Calculated properties

- C12H14N4O6Hg (space group P-1), on the lattice of C12H14N4O6Zn: HSE06+D3(BJ) (remark: doubtful) direction-averaged hole mass mh (harmonic mean) 3.426 m₀
- C₂H₃AuClN (space group No. 11), under an applied pressure of 0.5 GPa: LMBJ direction-averaged hole mass mh (harmonic mean) 2.586 m₀
- Al2SeSCl2 (space group Pm): PBEsol+D3(BJ) direction-averaged hole mass mh (harmonic mean) 0.738 m₀, GH 15.76 GPa, E_Hill 40.14 GPa, median energy of optical transitions 7.050 eV, isotropic Poisson ratio (VRH) 0.274
- Na3TaSe3Te (space group Cmc21): r²SCAN direction-averaged hole mass mh (harmonic mean) 0.672 m₀
- TlI-type tin monosulfide, +2% biaxial strain parallel to (010), zero out-of-plane strain: GGA-PBEsol (remark: doubtful) direction-averaged hole mass mh (harmonic mean) 0.105 m₀; vs experiment: unstrained SnS (orthorhombic, Pnma): hole mass 0.95 m_e (density-of-states)
- KBe4As3 (space group P4/mmm): optPBE-vdW direction-averaged hole mass mh (harmonic mean) 0.278 m₀
- Al₂PoTe₂ (space group No. 44): rMGGAC direction-averaged hole mass mh (harmonic mean) 0.615 m₀
- carbon tetrafluoride phase II: LDA (remark: doubtful) direction-averaged hole mass mh (harmonic mean) 5.990 m₀
- YAlCO (space group P63mc): GGA-PBEsol direction-averaged hole mass mh (harmonic mean) 0.635 m₀, median energy of optical transitions 5.159 eV
- CdAg₃KC₆N₆ (space group No. 149), (0001) in-plane biaxial strain of +1.5%: r²SCAN direction-averaged hole mass mh (harmonic mean) 0.957 m₀, strain energy 0.086 meV per atom, average in-plane stress (tensile positive) 0.211 GPa
- K2HgSiTe4 (space group I-42m), -0.75% uniaxial strain along [001]: MVS (remark: doubtful) direction-averaged hole mass mh (harmonic mean) 0.860 m₀
- cubic BaTiO3 (space group Pm-3m), at 16 GPa: GGA-PBEsol (remark: doubtful) direction-averaged hole mass mh (harmonic mean) 1.044 m₀